According to G0W0 from r2SCAN, Pt3Si2 (space group No. 139) has a lifetime of electrons at 2 eV by G0W0 of 12.7 fs, an inelastic mean free path of electrons at 2 eV by G0W0 of 9.7 nm, an inelastic mean free path of electrons at 5 eV by G0W0 of 2.3 nm, a lifetime of holes at 2 eV by G0W0 of 11.8 fs and an inelastic mean free path of holes at 2 eV by G0W0 of 4.5 nm.